Simulation summary

crystal & system & functional & remark & reaction energy including product desorption [eV] & reaction energy to the adsorbed products, before desorption [eV] & desorption energy E_des (gaseous product) [eV] \\
\hline
H-covered Si(001)-2×1, with one Ge atom just under the site & reaction H* + H* → H2(g) (recombinative desorption) at the two atoms of one dimer (Si-H and Si-H), 2.36 nm² cell & RPBE//r²SCAN+rVV10 & not checked against measurements & 1.83 & 1.84 & -0.02 \\